DFT results

Crystal; Space group; System; Functional; Calculated band gap [eV]; measured
Al3 B4 Be5 H1; R3m, No. 160; no spin; r2SCAN; 0.00; -
P1 Rb3 Se4; Pnma, No. 62; -; r2SCAN+rVV10; 2.26; -
cubic perovskite cesium trifluorostannate; -; -; HSE06; 2.32; -
Sr3SnSe4; I-43m; -; r2SCAN+rVV10; 2.20; -
Lu1 Pd1; P4/nmm, No. 129; -; r2SCAN; 0.00; -
Be1 K1 Li1 S2; I-4m2, No. 119; -; HSE06; 4.20; -
Ba2 Ca1 O6; P21/c, No. 14; -; r2SCAN+rVV10; 2.61; -
defect chalcopyrite zinc gallium sulfide; -; -; HSE06; 3.60; -
MgHgO2; R-3m; -; HSE06; 3.16; -
HfNCl; P4/nmm; -; r2SCAN+D4; 2.38; HfNCl (β, R-3m): band gap = 3.5 eV (indirect, approximate)
dipotassium hexafluorotitanate (K2TiF6); P-3m1, No. 164; -; r2SCAN; 5.47; -
Be4 N12 P6 S1; I-43m, No. 217; -; r2SCAN; 5.11; -